DFT results

formula  space group  case  functional  remark  change in unrelaxed cleavage energy per Sn atom with respect to the pristine crystal [eV]  peak cohesive stress in unrelaxed cleavage, approximated by the stress at r2SCAN's peak-stress opening [GPa]  peak traction change Δσ_max/σ_max,0 relative to the pure crystal (estimated at the r²SCAN peak opening) [%]
AlN  P63mc  cleavage through a sheet of Sn on Al sites in the (10-10) plane, wurtzite structure, 1.62 Sn per nm² or 1 per 4 primitive cells of the plane, neutral cell, cut between atomic planes 1.79 Å apart, with Al and N outermost on both sides  r2SCAN+rVV10 on r2SCAN geometries  not checked against measurements  -2.97  39.9  -11.9